DFT results

We ran r²SCAN on AlZnAg (P3m1, No. 156) and found that its atomic volume is 15.8 Å^3/atom.
When rhombohedral BaSnF6 (No. 148) is calculated with r2SCAN+rVV10, the atomic volume is 14.2 Å^3/atom.
We ran r²SCAN on the YS<sub>2</sub>(11-1) surface (C2/m, No. 12) and found that its surface formation energy is 0.53 J m-2.
We ran HSE06 on InAuSe<sub>2</sub> (Fdd2, No. 43) and found that its calculated bandgap is 2.02 eV.